Formula, Symmetry, System, Method, Result
CuAgAl, C2/m, -, r²SCAN, unscreened plasma energy of free electrons 7.57 eV; least unscreened plasma energy over polarisations 7.32 eV; lowest plasmon 12.80 eV; plasmonic quality −ε1/ε2 at 633 nm 0.31; sunlight absorbed by an opaque piece 29 %; daylight through a 10 nm film 21 %
Y3RuGa3Si2, P-62m, -, r²SCAN, reflectance (450 nm) 54 %; reflectance (550 nm) 45 %; reflectance (633 nm) 47 %; reflectance (650 nm) 47 %
Al2AmS4, "Cccm, #66", -, r²SCAN, magnetisation 0.51 T
Rb4HgAs2, "R-3m, #166", -, r2SCAN+rVV10, hole mass (in the ab plane) 2.2 m_e; hole mass (along c) 5.5 m_e
Ag3VO4, "Pmn2_1, #31", -, r2SCAN shifted to the HSE06 gap, calculated onset above band gap 0.71 eV; onset of direct absorption at 10 per μm 3.63 eV; direct absorption at 589 nm 0.00 per μm; efficiency of an ideal solar cell 0.5 μm thick by direct absorption 4.9 %
Mg3Pd2Sn2, "C2/m, #12", -, r²SCAN, unscreened plasma energy of free electrons 5.01 eV; least unscreened plasma energy over polarisations 4.32 eV; lowest plasmon 13.34 eV; plasmonic quality −ε1/ε2 at 633 nm 0.15; sunlight absorbed by an opaque piece 39 %; daylight through a 10 nm film 20 %
Rb3HgMn2Br9, P-3m1, -, r2SCAN+U+rVV10, nearest neighbours (Mn–Br) 2.66 Å; nearest neighbours (Hg–Br) 2.77 Å; nearest neighbours (Rb–Br) 3.80 Å
LaMnSb3, "Pbcm, #57", Sb-121 Moessbauer spectrometry, r2SCAN+rVV10, mean isomer shift against InSb -0.51 mm/s
ZrIrZnAl, "F-43m, #216", -, HSE, calculated band gap 0.37 eV
RhIrGa2, "Fm-3m, #225", -, r²SCAN, absorption of a small sphere in water (400 to 700 nm) 15 μm²/μm³; absorption of a small sphere in water (700 to 1350 nm) 7.0 μm²/μm³
Gd2Pd3PtSn2, "P3m1, #156", -, r²SCAN, "electrons per atom (filled shells, Gd 5d) 2.0; band centre from the Fermi level (filled shells, Gd 5d) -2.69 eV; electrons per atom (filled shells, Gd 4f) 7.1; band centre from the Fermi level (filled shells, Gd 4f) -5.31 eV; electrons per atom (filled shells, Pd 4d) 9.3; band centre from the Fermi level (filled shells, Pd 4d) -3.26 eV"
Zr6RhZn5, "Immm, #71", -, r²SCAN, elastic constant (C44) 53.7 GPa; elastic constant (C55) 23.3 GPa; elastic constant (C66) 55.1 GPa
Tl2USnSe4, P2/m, -, r2SCAN+rVV10, formation energy -0.89 eV/atom
SrCaBi, P4/nmm, -, r2SCAN+rVV10, electrons outside the atoms per formula unit 0.26
Fe5P6TeO24, "P1, #1", -, r2SCAN+U, electron mass (at 21° from the normal to the bc plane) 2.4 m_e; electron mass (at 18° from the normal to the ac plane) 2.5 m_e; electron mass (at 10° from [011]) 3.0 m_e
SrTiAsF, "P4/nmm, #129", -, r²SCAN, nearest neighbours (Sr–F) 2.48 Å; nearest neighbours (Ti–As) 2.64 Å
VCrAlC, "R3m, #160", -, r²SCAN, "electrons per atom (filled shells, V 3d) 3.9; band centre from the Fermi level (filled shells, V 3d) -2.57 eV; electrons per atom (filled shells, Cr 3d) 5.1; band centre from the Fermi level (filled shells, Cr 3d) -2.60 eV; electrons per atom (filled shells, Al 3p) 2.3; band centre from the Fermi level (filled shells, Al 3p) -3.60 eV"
Ca6Zn2N, "Fm-3m, #225", -, r²SCAN, mean Bader charge (Ca) 1.21 e; mean Bader charge (Zn) -2.32 e; mean Bader charge (N) -2.07 e
CePd2Ga, "Pnma, #62", -, r²SCAN, formation energy -0.86 eV/atom
CeAc2NiO6, C2/m, -, r2SCAN+U, calculated band gap 2.04 eV
LaAu4Al8Si, "I4/mmm, #139", -, r²SCAN, interband ε2 (0.5 eV) 81; interband ε2 (0.75 eV) 44; interband ε2 (1 eV) 21; interband ε2 (1.25 eV) 14; interband ε2 (1.5 eV) 12; interband ε2 (2 eV) 14
NdWO4Cl, "C2/m, #12", -, r²SCAN, mean Bader charge (Nd) 2.31 e; mean Bader charge (W) 2.99 e; mean Bader charge (O) -1.14 e; mean Bader charge (Cl) -0.75 e
IrSbAs, "P2_1/c, #14", -, r2SCAN shifted to the HSE06 gap, calculated onset above band gap 0.65 eV; onset of direct absorption at 10 per μm 1.33 eV; direct absorption at 589 nm 36 per μm; efficiency of an ideal solar cell 0.5 μm thick by direct absorption 10.4 %
Hf2MnCu, "P4/mmm, #123", -, r²SCAN, states at the Fermi level per eV per atom of its element (Hf 5d) 0.67; states at the Fermi level per eV per atom of its element (Mn 3d) 0.69; states at the Fermi level per eV per atom of its element (Cu 3d) 0.12
Pd4Cu5Ge, "P-1, #2", -, r²SCAN, mean Bader charge (Pd) -0.32 e; mean Bader charge (Cu) 0.17 e; mean Bader charge (Ge) 0.41 e
Cs3FeS3, "Cmce, #64", -, HSE, calculated least direct gap 2.82 eV
BaY2ZnO5, "Pnma, #62", -, r²SCAN, field gradient Vzz (Ba) 11.4 ×10²¹ V/m²; field gradient's asymmetry (Ba) 0.05; quadrupole coupling size (Ba) 64.8 MHz; highest NQR line (Ba) 32.4 MHz; field gradient Vzz (Zn) 4.58 ×10²¹ V/m²; field gradient's asymmetry (Zn) 0.12
C5H4ClNO2, P21/c, -, r2SCAN+rVV10 shifted to the HSE06 gap, onset of direct absorption at 1 per μm 3.62 eV; calculated onset above band gap 0.59 eV; onset of direct absorption at 10 per μm 3.71 eV; direct absorption at 589 nm 0.00 per μm; efficiency of an ideal solar cell 0.5 μm thick by direct absorption 0.7 %
KLi2Ga2Ge2, "R-3m, #166", -, r²SCAN, "electrons per atom (filled shells, Ge 4s) 1.4; band centre from the Fermi level (filled shells, Ge 4s) -8.35 eV; electrons per atom (filled shells, Ge 4p) 3.2; band centre from the Fermi level (filled shells, Ge 4p) -2.56 eV"
Sc8As3Te4Se, R-3m, -, r²SCAN, states at Fermi level with spin-orbit coupling 0.45 per eV per atom
K3GaS3, "C2/m, #12", -, HSE, calculated least direct gap 3.96 eV; calculated band gap with spin-orbit coupling 3.85 eV
LiGdSeS, "R3m, #160", -, HSE, calculated band gap 2.62 eV